Computed values

MACE-MPA-0 (machine-learned potential) predicts that CaAl2Bi2 (P63/mmc) has a formation energy from the elements of -0.20 eV atom⁻¹.